DFT results

According to SevenNet-0 (machine-learned potential), AlSn3C3N (Pm) has a frequency of the lowest Γ-point optical mode (negative values denote imaginary frequencies) of 95.58 cm-1.

At the PBEsol level, LuZnGa2 (P4/mmm) shows a frequency of the lowest Γ-point optical mode (negative values denote imaginary frequencies) of 93.01 cm-1, a 300 K lattice-scattering resistivity in the basal plane of 11.95 μΩ-cm, a phonon-limited resistivity along the c axis at 300 K of 10.89 μΩ-cm, a total EPC strength λ of 0.334 and a mean free path of electrons at 300 K of 12.54 nm.

At the PET-MAD-S 1.6 (machine-learned potential) level, In2GaAlP4 (P3m1) (at a pressure of 8 GPa) shows a frequency of the lowest Γ-point optical mode (negative values denote imaginary frequencies) of 40.40 cm-1.

At the LDA level, Cs2CdCl2Br2 (I4/mmm) shows a frequency of the lowest Γ-point optical mode (negative values denote imaginary frequencies) of 40.39 cm-1, a ⟨ε∞⟩ of 3.376, a zero-frequency electronic refractive index (directional average) of 1.837 and a birefringence n∥ − n⊥ relative to the optic axis of 0.004.

According to MEAM (force field), cubic Pt3Al has a frequency of the lowest Γ-point optical mode (negative values denote imaginary frequencies) of 128.8 cm-1.

According to EAM (force field), W2Cu (Fmmm) (remark: doubtful: it relaxed to a cell whose proportions differ from the given one's by over 8%) has a frequency of the lowest Γ-point optical mode (negative values denote imaginary frequencies) of 84.98 cm-1.

According to r2SCAN, In3Al3P2Sb4 (P3m1) (at a pressure of 1.5 GPa) has a frequency of the lowest Γ-point optical mode (negative values denote imaginary frequencies) of 28.39 cm-1.

At the vdW-DF3-opt1 level, Nb3W2V (P4/mmm) shows a frequency of the lowest Γ-point optical mode (negative values denote imaginary frequencies) of 66.71 cm-1.

At the PET-OMat-S (machine-learned potential) level, Cs2Be2PAs (P-6m2) shows a frequency of the lowest Γ-point optical mode (negative values denote imaginary frequencies) of -33.59 cm-1.

At the MACE-MPA-0 (machine-learned potential) level, Lu3CuO6 (P-1) (+3% [100] uniaxial strain) shows a frequency of the lowest Γ-point optical mode (negative values denote imaginary frequencies) of 73.86 cm-1.

At the HISS level, La3As2O (Immm) shows a frequency of the lowest Γ-point optical mode (negative values denote imaginary frequencies) of -109.1 cm-1.

At the PBEsol level, In5AlSb3As3 (P3m1) shows a frequency of the lowest Γ-point optical mode (negative values denote imaginary frequencies) of 23.81 cm-1, an average lattice thermal conductivity at 300 K of 6.807 W/(m K), a κL perpendicular to c at 300 K of 7.755 W/(m K) and an average κL at 300 K (isotopically pure) of 6.822 W/(m K).